Computed values

[r2SCAN+rVV10//rev-vdW-DF2] the reaction MoO2Br2* → MoO2Br* + Br* on Mo(110) precovered with 3.6 C2H5 per nm², 1.12 nm² cell (remark: the same calculation in rev-vdW-DF2 missed its lab check on clean surfaces' barriers; the barrier may be too high, as the path starts above the reactants' lowest state; the saddle has no imaginary mode on a rigid slab; the layer rearranges into a higher form than its reference, and a lower one may exist): apparent activation barrier, referenced to the gas-phase reactant = -4.25 eV, change in transition-state energy from the clean surface, with both energies relative to the gas = 1.50 eV
[optB88-vdW//rev-vdW-DF2] reaction Ru(acac)2(CO)2* → Ru(acac)2(CO)* + CO* on Ru(0001) precovered with 1.9 acac per nm², 1.59 nm² cell, acac: acetylacetonate (remark: the same calculation in rev-vdW-DF2 missed its lab check on clean surfaces' barriers; the saddle has no imaginary mode on a rigid slab; any barrier to entering the layer is left out): apparent activation barrier, referenced to the gas-phase reactant = -1.86 eV